DFT results

Calculations on H adsorbed on clean Cu(110), coverage 11.2 nm⁻² (A = 0.72 nm² per surface cell) with r²SCAN+rVV10 yield a mean Bader charge (added H bonded to 3 Cu) of -0.30 e and a mean H-Cu bond length (added H bonded to 3 Cu) of 1.725 Å. Calculations on initially bare cubic TaN(100), after adsorbing 15.6 F per nm² (0.77 nm² cell) with r²SCAN+rVV10 (remark: a rebuilt layer, which a real surface needn't reach; r2SCAN+rVV10's magnetism here may be an artefact; the slab may be too thin; the starting surface has a lower form) yield a mean Bader charge (added F bonded to 2 Ta, with at least one of those over 0.6 Å above it) of -0.77 e and a mean F-Ta bond length (added F bonded to 2 Ta, with at least one of those over 0.6 Å above it) of 2.085 Å. Calculations on an otherwise bare NiSi(010) slab (Pnma, with b the smallest lattice parameter) carrying 3.5 I adatoms per nm² (A = 1.13 nm² per surface cell) with r²SCAN+rVV10 (remark: a rebuilt layer, which a real surface needn't reach; the starting surface has a lower form) yield a mean Bader charge (added I bonded to 1 Ni and 1 Si) of -0.39 e, a mean I-Ni bond length (added I bonded to 1 Ni and 1 Si) of 2.781 Å and a mean I-Si bond length (added I bonded to 1 Ni and 1 Si) of 2.648 Å. With r²SCAN+rVV10, we obtain for bare RuAl(110) following sulfur adsorption, 12.0 × 10¹⁴ cm⁻² S added (A = 1.00 nm² per surface cell) (remark: a rebuilt layer, which a real surface needn't reach; r2SCAN+rVV10's magnetism here may be an artefact) a mean Bader charge (added S bonded to 2 Al) of -1.47 e and a mean S-Al bond length (added S bonded to 2 Al) of 2.189 Å. With r²SCAN+rVV10, we obtain for AlN(10-10), with one F on each top Al and one H on each top N, after adsorbing 2.2 HF per nm² (A = 0.93 nm² per surface cell) (remark: a rebuilt layer, which a real surface needn't reach) a mean Bader charge (added H bonded to 1 N) of 0.40 e and a mean H-N bond length (added H bonded to 1 N) of 1.023 Å. With r²SCAN+rVV10, we obtain for aminated monoclinic HfO2(001), with 3.8 bridging NH2 and 3.8 bridging OH per nm², after replacing 3.8 NH2 per nm² by Br (A = 1.05 nm² per surface cell) (remark: the starting surface has a lower form) a mean Bader charge (added Br bonded to 1 Hf) of -0.66 e and a mean Br-Hf bond length (added Br bonded to 1 Hf) of 2.607 Å. With r²SCAN+rVV10, we obtain for F adsorbed on clean Al(100), coverage 12.6 nm⁻² (A = 1.27 nm² per surface cell) (remark: a rebuilt layer, which a real surface needn't reach) a mean Bader charge (added F bonded to 2 Al) of -0.92 e and a mean F-Al bond length (added F bonded to 2 Al) of 1.851 Å. Calculations on the hydroxylated (111) surface of MgO bearing 13.1 bridging OH groups per nm², following uptake of 1.1 HF molecules per nm² (A = 0.92 nm² per surface cell) with r²SCAN+rVV10 (remark: a rebuilt layer, which a real surface needn't reach) yield a mean Bader charge (added F bonded to 3 Mg) of -0.91 e and a mean F-Mg bond length (added F bonded to 3 Mg) of 2.026 Å. With r²SCAN+rVV10, we obtain for a rearranged form of amorphous Si3N4 with F and NH, after replacing 5.2 N per nm² by 3 F each (1.16 nm² cell) (remark: a rebuilt layer, which a real surface needn't reach; one patch of a glass that a learned potential made) a mean Bader charge (added F bonded to 1 Si) of -0.86 e and a mean F-Si bond length (added F bonded to 1 Si) of 1.575 Å. Calculations on the initially clean (0001) facet of α-phase Al$_{2}$O$_{3}$ with HCl adsorbed to a surface density of 10.2 × 10¹⁴ molecules/cm² (A = 1.37 nm² per surface cell) with r²SCAN+rVV10 (remark: a rebuilt layer, which a real surface needn't reach) yield a mean Bader charge (added Cl bonded to 1 Al) of -0.80 e and a mean Cl-Al bond length (added Cl bonded to 1 Al) of 2.133 Å. Calculations on bare NiAl(110) following oxygen adsorption, 26.0 × 10¹⁴ cm⁻² O added (A = 0.92 nm² per surface cell) with r²SCAN+rVV10 (remark: a rebuilt layer, which a real surface needn't reach) yield a mean Bader charge (added O bonded to 3 Al, with at least one of those over 0.6 Å above it) of -1.72 e and a mean O-Al bond length (added O bonded to 3 Al, with at least one of those over 0.6 Å above it) of 1.807 Å. Calculations on a rearranged model of OH-containing a-InGaZnO$_{4}$ with HF adsorbed at an areal density of 0.9 nm⁻² (A = 1.16 nm² per surface cell) with r²SCAN+rVV10 (remark: one patch of a glass that a learned potential made) yield a mean Bader charge (added H bonded to 1 O) of 0.61 e and a mean H-O bond length (added H bonded to 1 O) of 0.962 Å. Calculations on bixbyite-type Y$_{2}$O$_{3}$(111) with 9.3 HCl per nm² adsorbed on the clean surface (A = 1.94 nm² per surface cell) with r²SCAN+rVV10 (remark: a rebuilt layer, which a real surface needn't reach) yield a mean Bader charge (added H bonded to 1 O) of 0.60 e and a mean H-O bond length (added H bonded to 1 O) of 0.974 Å. Calculations on initially bare Ir(111), after adsorbing 5.2 F per nm² (0.76 nm² cell) with r²SCAN+rVV10 yield a mean Bader charge (added F bonded to 1 Ir) of -0.54 e and a mean F-Ir bond length (added F bonded to 1 Ir) of 1.912 Å. Calculations on monolayer MoS$_{2}$ with 2.9 Cl per nm² adsorbed (A = 1.40 nm² per surface cell) with r²SCAN+rVV10 (remark: a rebuilt layer, which a real surface needn't reach; this coverage is unstable against its neighbours, or a lower structure was missed) yield a mean Bader charge (added Cl bonded to 1 Mo) of -0.46 e and a mean Cl-Mo bond length (added Cl bonded to 1 Mo) of 2.275 Å. Calculations on initially bare anatase TiO2(101), after adsorbing 3.4 HF per nm² (1.16 nm² cell) with r²SCAN+rVV10 (remark: a rebuilt layer, which a real surface needn't reach) yield a mean Bader charge (added H bonded to 1 O) of 0.63 e and a mean H-O bond length (added H bonded to 1 O) of 0.966 Å. With r²SCAN+rVV10, we obtain for a rearranged surface-fluorinated wz-ZnO(10-10) slab bearing F, with a further 2 F substituted for each of 0.7 O atoms per nm² (A = 1.34 nm² per surface cell) (remark: a rebuilt layer, which a real surface needn't reach) a mean Bader charge (added F bonded to 3 Zn, with at least one of those over 0.6 Å above it) of -0.79 e and a mean F-Zn bond length (added F bonded to 3 Zn, with at least one of those over 0.6 Å above it) of 2.044 Å. Calculations on O-modified H:Si$_{0.5}$Ge$_{0.5}$(100)-(2×1) (19.6 O adsorbed per nm², initially one H per dimer atom) (A = 1.23 nm² per surface cell) with r²SCAN+rVV10 (remark: a rebuilt layer, which a real surface needn't reach; one random arrangement of the alloy) yield a mean Bader charge (added O bonded to 2 Si, with at least one of those over 0.6 Å above it) of -1.69 e and a mean O-Si bond length (added O bonded to 2 Si, with at least one of those over 0.6 Å above it) of 1.626 Å. Calculations on InP(110) (initially clean) + 4.1 HCl(ads) per nm² (A = 1.47 nm² per surface cell) with r²SCAN+rVV10 yield a mean Bader charge (added Cl bonded to 1 In) of -0.61 e and a mean Cl-In bond length (added Cl bonded to 1 In) of 2.368 Å. Calculations on OH-passivated 4H-SiC(0001) (one ligand per surface Si) with 3.1 Si–OH sites per nm² converted to Si–Cl (A = 0.98 nm² per surface cell) with r²SCAN+rVV10 (remark: on the hexagonally stacked one of this polytype's two terraces; the starting surface has a lower form) yield a mean Bader charge (added Cl bonded to 1 Si) of -0.77 e and a mean Cl-Si bond length (added Cl bonded to 1 Si) of 2.076 Å. With r²SCAN+rVV10, we obtain for the Cl-terminated Si(111) surface, one Cl atop each top Si atom, after F substitution of 2.6 Cl nm⁻² (A = 1.15 nm² per surface cell) a mean Bader charge (added F bonded to 1 Si) of -0.87 e and a mean F-Si bond length (added F bonded to 1 Si) of 1.604 Å. Calculations on initially bare rutile-phase SnO$_{2}$(110) with O replaced by Cl (2 Cl per O) at an areal density of 7.0 O nm⁻² (A = 1.29 nm² per surface cell) with r²SCAN+rVV10 (remark: a rebuilt layer, which a real surface needn't reach; sensitive to the slab's thickness) yield a mean Bader charge (added Cl bonded to 1 Sn) of -0.54 e and a mean Cl-Sn bond length (added Cl bonded to 1 Sn) of 2.333 Å. With r²SCAN+rVV10, we obtain for initially bare Pt(111), after adsorbing 7.5 Cl per nm² (0.80 nm² cell) (remark: r2SCAN+rVV10's magnetism here may be an artefact) a mean Bader charge (added Cl bonded to 2 Pt) of -0.30 e and a mean Cl-Pt bond length (added Cl bonded to 2 Pt) of 2.410 Å. With r²SCAN+rVV10, we obtain for a rearranged model of OH-containing a-Ta$_{2}$O$_{5}$ with HF adsorbed at an areal density of 1.6 nm⁻² (A = 1.27 nm² per surface cell) (remark: one patch of a glass that a learned potential made) a mean Bader charge (added F bonded to 1 Ta) of -0.70 e and a mean F-Ta bond length (added F bonded to 1 Ta) of 1.912 Å.